DFT results

Q: What does r2SCAN meta-GGA give for Y4Ir2Zn in #166?
A: The mean atomic volume is 23 A^3/atom.

Task: estimate the r2SCAN meta-GGA result for LaNi4Pt in #65.
Answer: mean atomic volume 15 A^3/atom

Task: estimate the r2SCAN+rVV10 result for K5PtAuO2 in #123.
Answer: mean atomic volume 28 A^3/atom

Q: What does r2SCAN meta-GGA give for Sr2PdInO6 in #14?
A: The mean atomic volume is 13 A^3/atom.